Computed values

Calculations on PtCuGa4(101) surface (P4/mmm) (slab thickness = 6.7 Å) with PBEsol yield a density of states within about 0.2 eV of the Fermi energy of 0.290 states/eV per atom.

Calculations on InBi (Cmce) with r²SCAN yield a density of states within about 0.4 eV of the Fermi energy of 0.541 states/eV per atom.

With N12, we obtain for Ca substituting for Sr (next to 10 Ag and 8 Zn) in Sr2Ag5Zn5 (Pmmm) (1 in 4) a density of states within about 0.4 eV of the Fermi energy of 0.442 states/eV per atom.

Calculations on CoRhAs2 (Pmn21) with PBEsol yield an atomic volume of 14.2 Å³ per atom.

Calculations on MoAs (P-6m2) with LDA yield a density of states within about 0.2 eV of the Fermi energy of 0.478 states/eV per atom and an average Fermi velocity of 5.253 10⁵ m/s.

With r²SCAN-L, we obtain for the neutral Y vacancy (VY) (next to 3 As and 3 S) in Y6As2PS3 (P-1) (calculated in a cell of 36 atoms) a density of states within about 0.4 eV of the Fermi energy of 0.272 states/eV per atom.

Calculations on Mg3HfTi2N6 (C2/m) with PET-OMAD-S+D3(BJ) (machine-learned potential) yield a bulk elastic modulus of 212 GPa.

With mBEEF, we obtain for RhCo2Ni2Al5 (P4/mmm) (remark: doubtful: it includes the strain energy of another functional's geometry) an E_f of -0.85 eV atom⁻¹.

Calculations on Cu replacing Ge (CuGe) (4-fold site) in Ge3N4 (I41/amd) (1 out of 12) with PET-OMat-S (machine-learned potential) yield an energy of substitution of 3.92 eV.

Calculations on In substituting for Au (site 2 of 3) in V2Au3 (P4/nmm) (1 in 24) with MACE-MPA-0 (machine-learned potential) (remark: not the ground state) yield an energy of substitution of 0.43 eV.

With r²SCAN, we obtain for Mg6Pd2Zn (P-3m1) a density of states within about 0.4 eV of the Fermi energy of 0.282 states/eV per atom.

Calculations on ordered Hf0.5Ti0.5MoN (Imma) with HSE06 yield an atomic volume of 12.4 Å³ per atom.

With PET-MAD-S 1.6 (machine-learned potential), we obtain for F substituting for C (6-fold site) in Nb2VCN2 (P3m1) (1 in 8) an energy of substitution of -1.08 eV.

Calculations on HgZn2S3(11-20) surface (R3m) (slab thickness = 5.8 Å) with r²SCAN+SOC (remark: doubtful: it includes the strain energy of another functional's geometry) yield a surface energy σ of 0.39 J m-2.

Calculations on BaHfSe3(001) surface (Cmcm) (slab thickness = 13.0 Å) with PBEsol yield a surface energy σ of 0.41 J m-2.

With SOGGA, we obtain for the neutral O vacancy (VO) (next to 1 Ir) in IrIn2O6 (Pnnm) (calculated in a cell of 36 atoms) a density of states within about 0.4 eV of the Fermi energy of 0.555 states/eV per atom.